crystal  space group  functional  spectral width of the indefinite-permittivity range [eV]  average interband dielectric loss factor ε″ over the 800–2500 nm band
Pd2CuAl3  P4/mmm  DFT (r2SCAN)  0.00  22
tetragonal Ni12Sn3Te  P4/mmm, no. 123  DFT (r2SCAN)  0.00  55
orthorhombic Fe3Co2Ni3  Immm, no. 71  DFT (r2SCAN)  0.00  28
ZrNi2B2  I4/mmm  DFT (r2SCAN)  0.00  45